DFT results

tetragonal Pd<sub>4</sub>CuAl<sub>3</sub> (P4/mmm) by PET-OMAD-S (machine-learned potential) (remark: without LO-TO splitting) → highest phonon wavenumber at q = 0 (without LO–TO splitting) 322 cm-1
tetragonal Rh<sub>3</sub>CoGa<sub>4</sub> (P4/mmm), neutral vacant Rh site (14-fold site), 32-atom supercell, elemental reference states by r²SCAN (remark: doubtful) → defect formation energy 1.39 eV
rhombohedral Sc<sub>2</sub>AsO (R-3m), Ge atom occupying an As lattice site, substitution level 1/7 by r2SCAN+D3(BJ) → electronic density of states near the Fermi level (within about 0.4 eV) 0.365 states/eV per atom
CaVAs2O8 (C2/m), (100) surface, 4.0 Å film by HSE → theoretical band gap 0.35 eV
tetragonal Y<sub>6</sub>ZnGeN<sub>8</sub> (P-42m), neutral interstitial Y, 32-atom supercell by LC-ωPBE (remark: doubtful) → theoretical largest gap near E<sub>F</sub> 3.693 eV, total magnetization of the cell 3 μB
trigonal AlGeO<sub>3</sub> (P-31m) by MACE-MPA-0 (machine-learned potential) (remark: without LO-TO splitting) → highest phonon wavenumber at q = 0 (without LO–TO splitting) 713 cm-1
monoclinic HfTi<sub>2</sub>GeO<sub>8</sub> (Pm) by HSE → theoretical largest gap near E<sub>F</sub> 4.589 eV, theoretical highest occupied to lowest unoccupied eigenvalue gap 4.589 eV
tetragonal PtGaSi (P4/nmm), neutral Ga antisite on the Si site, 24-atom supercell by r²SCAN → average outward displacement of the defect's nearest neighbors 0.070 Å, maximum change in position of a host atom 0.075 Å
US₂O₉ (P1̄, #2), oxygen-site nitrogen (site 2 of 9), doped with 5.56% nitrogen by r²SCAN → total magnetization of the cell 1 μB, maximum atom-resolved spin moment 0.495 μB
trigonal BaSr<sub>2</sub>Ca<sub>4</sub> (P3m1) by GGA-PBEsol → cell volume per atom 45.9 Å³ per atom
orthorhombic La<sub>2</sub>PdSi<sub>3</sub> (Fmmm) by r2SCAN+SOC → electronic density of states near the Fermi level (within about 0.4 eV) 0.435 states/eV per atom
open-framework Si (Si24) (Cmcm) by B1WC → theoretical largest gap near E<sub>F</sub> 1.118 eV, theoretical highest occupied to lowest unoccupied eigenvalue gap 1.118 eV [experimental value: band gap 1.3 eV (Si24, orthorhombic, direct, approximate value)]
trigonal MgHg<sub>2</sub>Zn<sub>3</sub>Te<sub>6</sub> (P3m1), In atom occupying a Hg lattice site (site 2 of 2), substitution level 1/8 by r²SCAN → lattice constant a 4.469 Å, lattice constant c 22.12 Å, average distance from the impurity site to the 4 nearest atoms 2.835 Å, per-atom volume change ΔV/V<sub>0</sub> 0.585 %
IrGe4 (Ccce), (001) surface, 5.7 Å film by GGA-PBEsol → specific surface energy 1.12 J m⁻²
ilmenite-type ZnSnO3 (R-3), Re substituting for Zn, 1 in 8 by revPBE0 (remark: doubtful: differences from other cells or methods may come from unequal k-meshes, smearings or other settings) → maximum atom-resolved spin moment 1.837 μB
monoclinic IrSnSe (P2<sub>1</sub>/c) by PET-MAD-S 1.6 (machine-learned potential) → cell volume per atom 20.3 Å³ per atom
hexagonal Zr<sub>5</sub>Sb<sub>3</sub>S (P6<sub>3</sub>/mcm), Mo atom occupying a Sb lattice site, substitution level 1/12 by N12 → electronic density of states near the Fermi level (within about 0.4 eV) 0.596 states/eV per atom
Mn3Ga4 (R-3m), (0001) surface, 19.5 Å film by GGA-PBEsol → magnetization M 1.04 μ_B/atom
triclinic KHSe<sub>3</sub> (P-1), (001) slab, 18.9 Å thick film by HSEsol → theoretical band gap 1.68 eV
YSi3 (I4/mmm), V substituting for Y (site 2 of 2), 1 in 8 by r2SCAN+D3(BJ) (remark: doubtful) → substitution energy E<sub>sub</sub> 2.89 eV
tetragonal Sc<sub>2</sub>TiZn<sub>3</sub> (P4/mmm), (110) slab, 4.6 Å thick film by r²SCAN → average nearest-neighbor distance 2.652 Å, separation of the film's two opposite outermost atomic planes 2.755 Å, shortest interatomic distance 2.578 Å
monoclinic ZrTi<sub>2</sub>O<sub>6</sub> (C2), neutral vacant O site (site 3 of 3), 36-atom supercell, elemental reference states by r²SCAN (remark: doubtful: it includes the strain energy of another functional's geometry) → defect formation energy 6.29 eV
cubic YAgCuIn (F-43m) by PET-OMat-S (machine-learned potential) (remark: without LO-TO splitting) → highest phonon wavenumber at q = 0 (without LO–TO splitting) 163 cm-1
Cu2HfS3 (C2/m) by GGA-PBEsol (remark: without LO-TO splitting) → highest phonon wavenumber at q = 0 (without LO–TO splitting) 360 cm-1
tetragonal V<sub>2</sub>NbGa<sub>2</sub> (P4/mbm) by rSCAN → electronic density of states near the Fermi level (within about 0.4 eV) 0.564 states/eV per atom
orthorhombic In<sub>6</sub>NPSb<sub>4</sub> (Pmm2), Ge atom occupying a Sb lattice site (site 1 of 2), substitution level 1/8 by SOGGA (remark: doubtful: it includes the strain energy of another functional's geometry) → substitution energy E<sub>sub</sub> 0.49 eV
tetragonal SrMg<sub>2</sub>Ag<sub>4</sub> (I4/mmm), (100) slab, 10.7 Å thick film by BLYP → vacuum work function 3.69 eV
monoclinic HfZr<sub>2</sub>TiTe<sub>8</sub> (P2/m), Sb atom occupying a Te lattice site (next to 1 Ti and 2 Zr), substitution level 1/16 by optB88-vdW (remark: doubtful: it includes the strain energy of another functional's geometry) → substitution energy E<sub>sub</sub> 1.23 eV
monoclinic MgPd<sub>7</sub>Sb<sub>2</sub>As<sub>2</sub> (C2/m) by PET-MAD-S 1.6 (machine-learned potential) → lowest zone-centre optic mode frequency (negative when imaginary) 30.11 cm-1
orthorhombic BaCaCdSb<sub>2</sub> (Cmc2<sub>1</sub>), (100) slab, 9.4 Å thick film by r²SCAN → specific surface energy 0.71 J m⁻²
monoclinic TiAlTa<sub>2</sub>C<sub>4</sub> (P2/m), neutral vacant Ta site (site 2 of 2), 32-atom supercell, elemental reference states by r2SCAN+rVV10 → defect formation energy 7.22 eV
monoclinic YP<sub>5</sub> (P2<sub>1</sub>/m), Sr atom occupying an Y lattice site, substitution level 1/6 by MACE-MPA-0 (machine-learned potential) → substitution energy E<sub>sub</sub> 0.81 eV